Computed values

## an adlayer of vtms on Al/Cu-terminated θ-CuAl2(101), 1.41 nm² cell, vtms: vinyltrimethylsilane, SiC5H12
r2SCAN+rVV10//rev-vdW-DF2 results
remark: not checked against measurements; a forced packing, past saturation
integral adsorption energy per adsorbate at 3.6 nm⁻² (negative if bound): -0.65 eV

## 1,3-CHD/Rh(100), 1.16 nm² cell, chd: 1,3-cyclohexadiene
optB88-vdW//rev-vdW-DF2 results
remark: not checked against measurements; lies above a mixture of thinner and denser layers in rev-vdW-DF2
integral adsorption energy per adsorbate at 2.6 nm⁻² (negative if bound): -2.04 eV

## CH3 adlayer on the Al-terminated NiAl (100) facet, simulation cell of 1.0 nm² in the surface plane
optB88-vdW//rev-vdW-DF2 results
remark: not checked against measurements
integral adsorption energy per adsorbate at 1.0 nm⁻² (negative if bound): -2.72 eV
integral adsorption energy per adsorbate at 6.0 nm⁻² (negative if bound): -2.66 eV
integral adsorption energy per adsorbate at 7.0 nm⁻² (negative if bound): -2.61 eV
integral adsorption energy per adsorbate at 8.0 nm⁻² (negative if bound): -2.56 eV
integral adsorption energy per adsorbate at 9.0 nm⁻² (negative if bound): -2.49 eV
integral adsorption energy per adsorbate at 10.0 nm⁻² (negative if bound): -2.30 eV